Calculated properties

With DFT (r2SCAN), we obtain for Ca2ZnN2 [I4/mmm] a density of 3.61 g/cm3, a decomposition energy (negative if stable) of -120 meV/atom and an E_coh of 3.91 eV atom⁻¹.
With r2SCAN+rVV10, we obtain for InAsSe [Pbam] a modulus of rigidity of 14 GPa and a Young's modulus E of 35 GPa.
Calculations on MoSm6O12 [R-3] with DFT (r2SCAN) (remark: 4f moments left out) yield a total magnetic moment per atom of 0.00 μ_B/atom.
With r2SCAN+rVV10, we obtain for InTiHfN [P-3m1] a mean atomic volume of 15.4 Å3/atom.
With DFT (r2SCAN), we obtain for sulfur at an interstitial site in Zr3C2N [P-3m1] (remark: with the framework broken) a S binding energy (one added atom) of -3.36 eV.
Calculations on MnK2O3 [Cmcm] with DFT (r2SCAN) yield a mean atomic volume of 15.1 Å3/atom.
With DFT (r2SCAN), we obtain for a (02-1)-oriented MoGdBa2O6 surface [I4/m] a surface formation energy of 0.99 J m⁻².
Calculations on Si19Te8 [R3c] with hybrid DFT (HSE06) yield a computed E_g^dir of 1.44 eV.
With DFT-PBEsol, we obtain for Ti5Si2Sb [I4/mcm] an enthalpy of formation of -0.76 eV atom⁻¹.
With r2SCAN+rVV10, we obtain for Pt2Sn3 [P63/mmc] a total magnetic moment per atom of 0.00 μ_B/atom.
With DFT (r2SCAN), we obtain for Pd5CaP2 [Immm] an enthalpy of formation of -0.72 eV atom⁻¹.
Calculations on CaVO2 [R-3m] with r2SCAN+U yield a maximum local moment m_max of 2.20 Bohr magnetons, a magnetic polarization J of 0.00 T and an E(lowest non-FM order) − E(FM) of -129 meV per magnetic atom.
Calculations on Cu2SrGeSe4 [Ama2] with hybrid DFT (HSE06) yield a computed E_g^dir of 1.86 eV.
With hybrid DFT (HSE06), we obtain for Cu2AgPSe4 [I-42m] a mean atomic volume of 22.1 Å3/atom.
Calculations on InMg7Ag16O32 [I-4] with DFT (r2SCAN) yield an enthalpy of formation of -0.84 eV atom⁻¹.
With hybrid DFT (HSE06), we obtain for InCd2LiS4 [Cm] an enthalpy of formation of -0.90 eV atom⁻¹.
Calculations on Mg14AgIn [P4/mmm] with DFT (r2SCAN) yield an enthalpy of formation of -0.03 eV atom⁻¹.
With DFT (r2SCAN), we obtain for a (114)-oriented Nb3B4 surface [Immm] a surface formation energy of 2.99 J m⁻².
Calculations on Mo6LuLa35O72 [P1] with hybrid DFT (HSE06) yield a computed band gap with SOC of 3.68 eV.
With hybrid DFT (HSE06), we obtain for ZrCu3Se3 [R-3] a computed E_g^dir of 0.52 eV.
Calculations on a (301)-oriented Ir4Ni5 surface [I4/mmm] with DFT (r2SCAN) yield a r2SCAN-calculated energy of nondissociative adsorption of H2O of -0.57 eV.
With DFT (r2SCAN), we obtain for Al4MgSc5 [P4/mmm] a specific surface energy of the easiest face in its most favourable termination of 0.87 J m⁻² and an electron work function for the energetically most favorable surface orientation and termination of 3.14 eV.
Calculations on carbon at an interstitial site in silver indium sulfide [Pna21] with the study of a defect (r2SCAN, against HSE06's band edges) yield a defect formation energy for a midgap Fermi level, minimized over the allowed atomic chemical potentials of 3.76 eV and a midgap interstitial formation energy E_form relative to the elemental phase of 3.76 eV.
Calculations on PbCu2Y2 [Cmmm] with RPBE (remark: +1.03 eV and +1.40 eV on other faces) yield an E_ads(H) − E_ads(OH) (RPBE) of 1.07 eV.
Calculations on TaCu16Bi7O32 [C2] with HSEsol yield an enthalpy of formation of -0.93 eV atom⁻¹.
Calculations on BaSr2P2O8 [R3m] with hybrid DFT (HSE06) yield a computed energy band gap of 7.28 eV.
Calculations on FeVAs2 [Pmc21] with DFT (r2SCAN) yield a mean atomic volume of 15.5 Å3/atom.
With DFT (r2SCAN), we obtain for HgMoTi2 [Fm-3m] a mean atomic volume of 16.8 Å3/atom.
Calculations on Au3Sm3Sb4 [I-43d] with r2SCANh yield a mean atomic volume of 24.9 Å3/atom.
Calculations on SnMgCu2Te4 [I-42m] with an optimally tuned hybrid with spin-orbit coupling yield a computed energy band gap of 0.92 eV.
Calculations on Cu3SI [P21] with r2SCAN+rVV10 yield a modulus of rigidity of 15 GPa and a Young's modulus E of 39 GPa.
With DFT (r2SCAN), we obtain for Ir3GdB2 [P6/mmm] a modulus of rigidity of 143 GPa and a Young's modulus E of 363 GPa.